Q: What does r2SCAN+rVV10 give for Rb2SeS2 in Cmc21?
A: The κ_lat along the a axis at 300 K from the phonon Boltzmann equation in r2SCAN is 0.91 W/(m K), the κ_L along b at 300 K (r2SCAN, phonon BTE) is 0.82 W/(m K), the c-axis κ_lat at 300 K from first-principles Boltzmann transport (r²SCAN) is 0.80 W/(m K), the κ-weighted median phonon MFP (r2SCAN, BTE, 300 K) is 15.0 nm, the lattice contribution to the thermal conductivity at 300 K (directional average, single isotope per element, r2SCAN + BTE) is 0.85 W/(m K) and the 4ph scattering rate Γ_4ph normalised by the total rate for heat-carrying modes at 300 K (BTE with r2SCAN force constants) is 10.8 %.